Calculated properties

Q: What does SevenNet-0 (machine-learned potential) give for Ta5NbC6 [P-6]?
A: The G_VRH is 81.96 GPa, the modulus of elasticity (Hill average) is 225.7 GPa, the c11 is 385.2 GPa, the c12 is 269.1 GPa, the c13 is 236.4 GPa and the c33 is 507.9 GPa.

Q: What does PBE give for PbSi2C3 [P3m1]?
A: The G_VRH is 109.9 GPa, the modulus of elasticity (Hill average) is 266.8 GPa, the c11 is 317.9 GPa, the c12 is 76.13 GPa and the c13 is 56.93 GPa.

Task: estimate the PET-MAD-S 1.6 (machine-learned potential) result for Mg3Zn5Te8 [Pm].
Answer: G_VRH 18.40 GPa, modulus of elasticity (Hill average) 48.11 GPa, configurational energy relative to the ordered Pmm2 structure containing 54% unlike pairs -1.828 meV/atom, isotropic Poisson ratio (VRH) 0.307, polycrystalline longitudinal sound velocity 3.692 km/s and polycrystalline shear wave velocity 1.947 km/s

Task: estimate the SevenNet-l3i5 (machine-learned potential) result for Sn3ZnO4 [Pm-3m].
Answer: G_VRH 22.16 GPa, modulus of elasticity (Hill average) 63.05 GPa, c11 174.0 GPa, c12 117.4 GPa and c44 18.78 GPa

Task: estimate the PET-MAD-S 1.6 (machine-learned potential) result for TaHf3Si3Ge [Pm].
Answer: G_VRH 85.77 GPa, modulus of elasticity (Hill average) 217.0 GPa, isotropic Poisson ratio (VRH) 0.265, polycrystalline longitudinal sound velocity 4.967 km/s, polycrystalline shear wave velocity 2.808 km/s and Debye temperature from elastic constants 364.0 K

Task: estimate the PBE+D3 result for CsKF2 [P4/mmm].
Answer: G_VRH 12.61 GPa, modulus of elasticity (Hill average) 32.73 GPa, c11 44.83 GPa, c12 25.67 GPa and c13 11.84 GPa

Task: estimate the PET-OMAD-S (machine-learned potential) result for ferroelectric LN [R3c].
Answer: G_VRH 68.21 GPa, modulus of elasticity (Hill average) 169.8 GPa, c11 201.2 GPa, c12 50.21 GPa, c13 67.73 GPa and c33 226.4 GPa
Experiment gives it a shear modulus of 68 GPa, a Young's modulus of 170 GPa, a C11 of 203 GPa (single crystal), a C12 of 55 GPa (single crystal, 298 K), a C13 of 75 GPa (trigonal, single crystal, 293 K, ultrasonic) and a C33 of 245 GPa (single crystal).

Q: What does rVV10 give for ZrSSe [Cm]?
A: The G_VRH is 22.82 GPa and the modulus of elasticity (Hill average) is 56.63 GPa.